Calculated properties

- CaCoNb2N4 (Cmcm): r2SCAN meta-GGA nearest neighbours (Co–N) 1.90 Å, nearest neighbours (Nb–N) 2.03 Å, nearest neighbours (Ca–N) 2.36 Å
- KMgHgCl5 (C2/c): r2SCAN+rVV10 nearest neighbours (Mg–Cl) 2.45 Å, nearest neighbours (Hg–Cl) 2.50 Å, nearest neighbours (K–Cl) 3.09 Å
- KSn5Br11 (C2/m): r2SCAN+rVV10 nearest neighbours (Sn–Br) 2.78 Å, nearest neighbours (K–Br) 3.51 Å
- Mg2GaSbO6 (R3): r2SCAN meta-GGA nearest neighbours (Ga–O) 1.94 Å, nearest neighbours (Sb–O) 1.96 Å, nearest neighbours (Mg–O) 2.02 Å
- PtCu4Si (C2/m): r2SCAN meta-GGA nearest neighbours (Cu–Si) 2.41 Å, nearest neighbours (Pt–Si) 2.49 Å
- LaPdSn2 (Cmcm): r2SCAN meta-GGA nearest neighbours (Pd–Sn) 2.60 Å, nearest neighbours (La–Sn) 3.49 Å
- FeNi4Pt4 (I4/mmm): r2SCAN meta-GGA nearest neighbours (Fe–Pt) 2.52 Å, nearest neighbours (Ni–Ni) 2.53 Å
- Ta4GaGeC2 (P-6m2): r2SCAN meta-GGA nearest neighbours (Ta–C) 2.19 Å, nearest neighbours (Ta–Ge) 2.69 Å, nearest neighbours (Ta–Ga) 2.80 Å